[PBE] rock-salt TaC [Fm-3m], neutral C vacancy, 32-atom cell, Ta-rich: energy of formation = -0.84 eV
[WC] trigonal InAl2AsSb2 (11-20) surface [P3m1], 4.4 Å film: ionization energy = 5.22 eV
[HSE06] zincblende SiGe (110) surface [F-43m], 4.0 Å film, hydrogen-capped: ionization energy = 5.52 eV
[MACE-MPA-0 (machine-learned potential)] trigonal Li2SnN2 (10-11) surface [P-3m1], 5.0 Å film: E_surf = 0.78 J/m²